Simulation summary

With HSE06, we obtain for cubic Cs3BiO3 (cesium bismuth oxide) (P213) an electronic part of the relative permittivity (ε_el) of 3.26, a refractive index (RI) of 1.80, a double refraction of 0.000, a sub-bandgap reflectance of 0.082 and an electronic polarisability of 19.5 Å³ per formula unit. With HSE06, we obtain for Ba2VO4 (I4/mmm) an electronic part of the relative permittivity (ε_el) of 4.49, a refractive index (RI) of 2.12, a double refraction of 0.017, a sub-bandgap reflectance of 0.129 and an electronic polarisability of 13.6 Å³ per formula unit.